Computed values

InAl3N4 [P3m1], at 2 GPa
functional: PBEsol
electron effective mass m*: 0.26 m₀

Mg₃Zn₂O₅ [#12], +3% uniaxial deformation along [001], cell otherwise fixed
functional: PBE
electron effective mass m*: 0.27 m₀

MgCu₂SiSe₄ [#31], -3% uniaxial strain parallel to [100]
functional: PBEsol
electron effective mass m*: 0.12 m₀

HfTiSi₂N₄O₂ [#1]
functional: LDA+U
electron effective mass m*: 1.48 m₀

Sc2GeSiO7 [Cm]
functional: PBE
electron effective mass m*: 2.39 m₀

Ca₃SnSe₄ [#47]
functional: r2SCAN
electron effective mass m*: 0.17 m₀

InAl₄N₅ [#166], -1.5% equibiaxial strain in (0001)
functional: mBJ
remark: doubtful
electron effective mass m*: 0.50 m₀

Ag6SiMoO8 [R3], +0.75% biaxial strain in the (10-10) plane
functional: PBE
electron effective mass m*: 0.59 m₀

SnPb₃Se₃Te [#6]
functional: GLLB-SC
electron effective mass m*: 0.18 m₀

HfSn3O8 [P2/m]
functional: SCAN
electron effective mass m*: 0.25 m₀

CdHg₂Zn₂S₅ [#44], under biaxial strain of +1.5% in the (010) plane, other dimensions fixed
functional: PBE+D3(BJ)
electron effective mass m*: 0.08 m₀

Bi₅Sb₃Se₁₂ [#6], +5.4% shear deformation between [100] and [010]
functional: r2SCAN+rVV10
electron effective mass m*: 0.35 m₀

Na₃HF₂ [#12], -1.6% uniaxial strain parallel to [100]
functional: rev-vdW-DF2
electron effective mass m*: 1.03 m₀

Sc₂GaAlO₆ [#8], external pressure of 5 GPa
functional: PBE
electron effective mass m*: 0.50 m₀

Al₃AsSb₂ [#44]
functional: RPBE
electron effective mass m*: 0.09 m₀

ScCdInO₄ [#160], external pressure of 7.5 GPa
functional: LDA
electron effective mass m*: 0.26 m₀